We ran HISS on the (010) surface of SiGe in #11 (hydrogen-terminated film, 5.9 Å thick) and found that its ionization potential (IP) is 5.3 eV.
When the (010) surface of CsZnInP2 in #12 (6.2 Å thick) is calculated with r2SCAN, the ionization potential (IP) is 3.7 eV.
We ran PBEsol on the (110) surface of Cs2KRhCl6 in #225 (11.2 Å thick) and found that its ionization potential (IP) is 5.4 eV.
We ran LDA+U+SOC on the (0001) surface of 1T-Li2NiO2 (4.9 Å thick) and found that its ionization potential (IP) is 3.6 eV.
We ran r2SCAN on the (001) surface of perovskite barium hafnium sulfide (6.9 Å thick) (remark: doubtful: the cells may differ in a second way, such as a distortion that only some of them made, so their differences needn't come from the stated change) and found that its ionization potential (IP) is 6.2 eV.
We ran HSE03 on a nanosheet of Hf5SSe8Te in #8 (2 monolayers) and found that its ionization potential (IP) is 5.8 eV.
We ran HSE06 on the (11-20) surface of Sc4C2SSe in #187 (5.2 Å thick) and found that its ionization potential (IP) is 4.4 eV.
We ran r2SCAN+D3(BJ) on a sheet of ZrSe2I2 in C2/m (2 layers) and found that its ionization potential (IP) is 6.0 eV.
When the (100) surface of Ga5PSb4 in #44 (4.2 Å thick) is calculated with sX-LDA, the ionization potential (IP) is 5.5 eV.
When the (100) surface of FrGaS2 in #15 (10.3 Å thick) is calculated with TASK, the ionization potential (IP) is 5.2 eV.
We ran r2SCAN on the (11-20) surface of Ga3Al2N2As3 in #160 (5.5 Å thick) and found that its ionization potential (IP) is 5.3 eV.
When the (100) surface of Rb2AgNbSe4 in #70 (6.0 Å thick) is calculated with r2SCAN, the ionization potential (IP) is 4.1 eV.
When the (10-11) surface of MgZrO3 in R-3 (8.8 Å film) is calculated with r2SCAN+D3(BJ)-ATM, the ionization potential (IP) is 6.6 eV.
We ran N12-SX on Se substituting for F (2-fold site) in a sheet of PtOF2 (substituted fraction x = 1/16) (remark: doubtful) and found that its ionization potential (IP) is 8.6 eV.
We ran HSE06 on the (010) surface of BaYCuSe3 in #11 (6.1 Å thick) and found that its ionization potential (IP) is 4.9 eV.
When the (100) surface of Cs2SnBr4I2 in I4/mmm (4.0 Å film) is calculated with PBEsol, the ionization potential (IP) is 6.2 eV.
We ran HSEsol on the (001) surface of indium(III) arsenide in #136 (4.3 Å thick) and found that its ionization potential (IP) is 5.8 eV. When InAs (F-43m) is measured, the ionisation energy is 5.31 eV (photothreshold).
When the (11-20) surface of BaCu2Se2 in #164 (10.4 Å thick) is calculated with PBEsol+D3, the ionization potential (IP) is 3.4 eV.
When a nanosheet of MnNiS4 is calculated with r2SCAN, the ionization potential (IP) is 5.9 eV.
When a thin (010)-oriented layer of Ca2PbSnO6 (thickness ≈ 12 Å, indices referred to the ordered cell, Se substituted for the outermost O) is calculated with rMS-RPBEl, the ionization potential (IP) is 6.3 eV.
When a nanosheet of aluminium sulfide is calculated with PBEsol, the ionization potential (IP) is 6.9 eV.
We ran r2SCAN on the (010) surface of HPbOI in #62 (6.3 Å thick) and found that its ionization potential (IP) is 5.6 eV.
We ran HSE06 on the (010) surface of gadolinium pyrosilicate in #14 (16.5 Å thick) and found that its ionization potential (IP) is 7.2 eV.
We ran LAK on the (100) surface of strontium hydride fluoride in #129 (14.3 Å thick) and found that its ionization potential (IP) is 4.2 eV.